Computed values

triclinic AuV<sub>2</sub>O<sub>6</sub> (P-1, no. 2)
functional: r2SCAN+U
volume: 15 Å³ per atom